DFT results

With LDA, we obtain for ordered NbMo1.5W1.5 [#166] ((1,1) superlattice) a calculated bandgap energy of 0.0 eV.
With PBE+D3(BJ), we obtain for ordered Zr0.5Ti0.5Cl4 [#2] ((2,2) superlattice) a ΔE_f of -1.8 eV atom⁻¹.
Calculations on Cs2CdPbBr6 [#123] ((2,2) superlattice) with r²SCAN yield a density ρ of 4.636 g/cc, an average nearest-neighbor distance ⟨d_NN⟩ of 3.060 Å, a lattice parameter a of 5.795 Å, a unit-cell edge length c of 22.72 Å, an average bond length from Pb to its 6 closest atoms of 2.930 Å and an average bond length from Cd to its 6 closest atoms of 2.827 Å.
Calculations on a two-dimensional (2D) nanosheet of SnS2 (bilayer, 180° twist, S on top of Sn) with PBEsol+D3 yield an IP of 6.8 eV.
With PET-OMat-S+D3(BJ) (machine-learned potential), we obtain for a two-dimensional (2D) nanosheet of Bi2Se3 (two monolayers in the same orientation, selenium above bismuth) a bilayer binding energy of 0.333 J/m^2.
With PBE+D3(BJ), we obtain for a two-dimensional (2D) nanosheet of CdCl2 (bilayer, parallel stacking, Cl over Cl) an IP of 8.0 eV.
Calculations on Li3PSe4 [I-42m] with GGA-PBE yield a lattice parameter a of 5.958 Å, a unit-cell edge length c of 10.57 Å, a density ρ of 3.252 g/cc, an average nearest-neighbor distance ⟨d_NN⟩ of 2.368 Å and an average bond length from Se to its 4 closest atoms of 2.497 Å.
With LDA, we obtain for a two-dimensional (2D) nanosheet of VS2 (bilayer, 180° twist, S on top of V) a near-Fermi-level density of states (DOS, window half-width ≈ 0.2 eV) of 0.893 states/eV per atom, an electron spin polarization in an energy window around E_F of -9.09 % and a maximum atom-resolved spin moment of 0.271 Bohr magnetons.